DFT results

We ran DFT-PBE on orthorhombic Ti4MoCN4 in Imm2 (uniaxial [010] strain of +0.75%) and found that its lattice constant a is 3.009 Å, its lattice constant b is 4.302 Å, its lattice constant c is 15.20 Å, its density is 6.001 g/cm³, its mean distance to the nearest neighbour is 2.125 Å and its shortest distance from Mo to its first shell of neighbours is 2.151 Å.
We ran DFT-PBE on cubic LaTiO$_3$ and found that its formation energy is -3.2 eV/atom.
We ran DFT-PBE on LiCu$_2$ in P-3m1 and found that its lowest optical phonon at the zone centre (negative if imaginary) is 84.93 cm⁻¹.
When ZrGeSiO6 in P2 is calculated with SCAN, the volume is 18 Å³/atom.
When Hg2O in Pn-3m (at 1.5 GPa) is calculated with MACE-MPA-0 (machine-learned potential), the volume is 24 Å³/atom.
We ran PET-MAD-S 1.6 (machine-learned potential) on TiNbAlC in P-6m2 (remark: without LO-TO splitting) and found that its highest zone-center phonon frequency is 651 cm-1.
When YInN$_2$ in P2$_1$/m is calculated with DFT (LDA) (remark: doubtful: it includes the strain energy of another functional's geometry), the energy relative to the Cmmm order is 1.377 meV/atom.
When Na$_4$AgF$_3$Br$_2$ in Immm (under uniaxial strain of -2% in the [010] direction) is calculated with PET-MAD-S 1.6+D3(BJ) (machine-learned potential), the energy relative to the unstrained cell is 1.421 meV/atom and the uniaxial stress, positive in tension is -1.313 GPa.
We ran DFT-PBEsol on SnO$_2$ in P4$_2$/nmc (remark: doubtful) and found that its lowest optical phonon at the zone centre (negative if imaginary) is -46.71 cm⁻¹.
We ran DFT-PBEsol on CuPt-ordered Ga$_{0.5}$Al$_{0.5}$As in R3m (under uniaxial strain of -3% in the [0001] direction) and found that its calculated band gap is 0.6 eV.
We ran DFT-PBE on L10 FePd and found that its volume is 14 Å³/atom.
When HfV$_3$Si$_8$ in Amm2 is calculated with DFT-PBE (remark: doubtful: it includes the strain energy of another functional's geometry), the formation energy is -0.3 eV/atom.